Simulation summary

At the DFT (PBE) level, the (1 1 0) surface of ordered KCl0.5Br0.5 (space group P4/mmm, #123) (13.1 Å thick film) shows a surface energy of 0.1 J m-2.